Task: estimate the DFT-r2SCAN result for TiMoAl₆ (#123) (biaxially strained by -3.6% in the (001) plane).
Answer: N(E) within ~0.2 eV of E_F 0.232 states/eV per atom

Task: estimate the SCAN result for Zr₃Fe₄Sb₂ (#189) (+3% strain applied along the [11-20] axis) (remark: doubtful: the average over energy may be far from the value at the Fermi level itself, and can even change the other way).
Answer: N(E) within ~0.2 eV of E_F 0.752 states/eV per atom

Task: estimate the rVV10 result for WMo3 (P2/m) (+4.5% uniaxial strain along [100], other dimensions held).
Answer: N(E) within ~0.2 eV of E_F 0.604 states/eV per atom, Fermi velocity averaged over the Fermi surface 6.473 10⁵ m/s, E_strain 37.10 meV/atom and axial stress under uniaxial loading (tensile positive) 15.57 GPa

Task: estimate the TPSS result for Cu₂PdSn (#11) (biaxially strained by -0.5% in the (001) plane).
Answer: N(E) within ~0.2 eV of E_F 0.357 states/eV per atom